{"formula": "wurtzite BeSe", "xc": "HSE", "calculated E_gap [eV]": 4.09, "experiment": "BeSe (adamantine, F-43m): band gap 4.3 eV (300 K)"}
{"formula": "rhombohedral SnF3", "sg": "R-3, No. 148", "xc": "r²SCAN", "ion-clamped dielectric constant (r²SCAN)": 2.73}